| compound | space group | system | functional | result |
|---|---|---|---|---|
| orthorhombic NiPtGe2 | Pmn2_1, orthorhombic | (100) surface, 7.2 Å film | PBEsol | average nearest-neighbor distance 2.383 Å; film thickness t from the outermost nuclear positions 5.655 Å; separation of the closest pair of atoms 2.306 Å |
| monoclinic Mo2VGeSi5 | Cm, monoclinic | (010) surface, 6.8 Å film | PBEsol | average nearest-neighbor distance 2.541 Å; film thickness t from the outermost nuclear positions 4.860 Å; separation of the closest pair of atoms 2.491 Å |
| orthorhombic NiFeB | Fmmm, orthorhombic | (110) surface, 7.1 Å film | PBEsol | average nearest-neighbor distance 2.035 Å; film thickness t from the outermost nuclear positions 6.415 Å; separation of the closest pair of atoms 1.936 Å |
| rhombohedral ScSbSe2Te | R3m, rhombohedral | freestanding sheet, 3 layers | PBE+D3(BJ) | average nearest-neighbor distance 2.799 Å; distance between the outermost atomic planes 25.97 Å; average layer-to-layer distance 9.596 Å |
| orthorhombic PtHfGe2 | Pmn2_1, orthorhombic | (100) surface, 3.8 Å film | PBEsol | average nearest-neighbor distance 2.530 Å; film thickness t from the outermost nuclear positions 2.237 Å; separation of the closest pair of atoms 2.464 Å |
| rhombohedral B2NP | R3m, rhombohedral | (11-20) surface, 8.7 Å film | PBEsol | average nearest-neighbor distance 1.632 Å; film thickness t from the outermost nuclear positions 8.111 Å; separation of the closest pair of atoms 1.483 Å |
| monoclinic ordered SnS1.25Se0.75 | Pm, monoclinic | freestanding sheet, 2 layers | PBE+D3(BJ) | average nearest-neighbor distance 2.611 Å; distance between the outermost atomic planes 9.296 Å; average layer-to-layer distance 5.960 Å |
| tetragonal PtRh | P4/mmm, tetragonal | (101) surface, 11.3 Å film | PBE | average nearest-neighbor distance 2.732 Å; film thickness t from the outermost nuclear positions 8.989 Å; separation of the closest pair of atoms 2.727 Å |